| Compound | System | Functional | Remark | W 4f7/2 binding energy (referenced to the Fermi level, calibrated to one measured line) [eV] | W 4f7/2 BE shift from the substrate signal [eV] |
|---|---|---|---|---|---|
| bare W(110) slab | surface W atom (bonded to 10 W, and to Cl of the adsorbate; level with the adsorbate-free surface's top heavy atom; one of 2 alike) beside intact adsorbed ZrCl4, adsorbed at a surface density of 0.88 × 10¹⁴ per cm² | RPBE ΔSCF on r2SCAN+rVV10 geometries | its lab check passed, but had no case like this; partly dissociated, with a bond stretched by over 18% | 31.22 | -0.18 |